Calculated properties

Crystal	Space group	System	Method	Remark	Total magnetization of the cell [μB]	Largest single-site spin moment (m<sub>max</sub>) [μB]
FeNbO4	C2/m	F substituting for O (site 2 of 4), 1 in 24	PBEsol	not the ground state	29	3.799
Ta3CrSe8	P-6m2	neutral Se interstitial, 36-atom cell	HSE06	not the ground state	11.53	3.070